When Cs2Ge2O3 (R-3m) (on the lattice of Cs2Sn2O3) is calculated with HSE06, the calculated lowest direct bandgap is 1.155 eV.
We ran r2SCAN+rVV10 on AuGa5Te8 (P-42m) and found that its calculated lowest direct bandgap is 0.574 eV.
When WAlScO6 (P-31c) is calculated with HSE06, the calculated lowest direct bandgap is 4.382 eV.
We ran r2SCAN+D3(BJ) on 2H-WS2 (P6_3/mmc) (biaxial ε∥ = -2%, (0001) plane) and found that its calculated lowest direct bandgap is 2.201 eV. When unstrained WS2 (P63/mmc) is measured, the smallest direct gap is 2.0 eV (300 K, A exciton transition energy, exciton binding not added).
We ran BEEF-vdW on PbCs2Cl2At2 (I4/mmm) and found that its calculated lowest direct bandgap is 2.496 eV.
When GaPbTlCl6 (P3) is calculated with LDA, the calculated lowest direct bandgap is 2.889 eV.
When CsRbK4Te2H2 (I4/mmm) (-4.5% uniaxial strain along [110], other dimensions held) is calculated with HSE06, the calculated lowest direct bandgap is 3.119 eV.
We ran HSE06 on Na2N3Br (P4/mbm) and found that its calculated lowest direct bandgap is 4.244 eV.
We ran DD-RSH-CAM on HgNa2Te2 (I4/mmm) and found that its calculated lowest direct bandgap is 2.720 eV.
When GaInNa2H4 (Amm2) (uniaxial strain ∥ [001]: +1.6%) is calculated with HSE06, the calculated lowest direct bandgap is 1.488 eV, the strain-induced change in total energy is 0.483 meV atom⁻¹ and the uniaxial stress σ (positive in tension) is 0.581 GPa.
When ScMoN3 (Ama2) is calculated with r²SCAN, the calculated lowest direct bandgap is 1.591 eV.
When PbHgF6 (R-3) is calculated with r²SCAN, the calculated lowest direct bandgap is 1.900 eV.